Computed values

SnInMg₁₄ [P4/mmm] | r²SCAN | average Bader volume per Mg atom: 17.5 Å^3 | average Bader volume per In atom: 58.4 Å^3 | average Bader volume per Sn atom: 56.1 Å^3
IrNaRb₂Br₆ [P3̄m1] | r²SCAN+rVV10 | in-plane electron effective mass m*_ab: 0.71 m₀ | m_e*[001]: 9.2 m₀
BeHgTe₂ [Cm] | r²SCAN+rVV10 | energy spacing of the two uppermost valence bands: 0.24 eV
BiAuMg₂ [P4/mmm] | r²SCAN | bulk modulus: 60 GPa